Simulation summary

formula, symmetry, functional, CIELAB lightness L*, CIE a*, colour coordinate b*, C*_ab
LaAuZnIn, "F-43m, #216", r²SCAN, 84, 0.00, 17, 17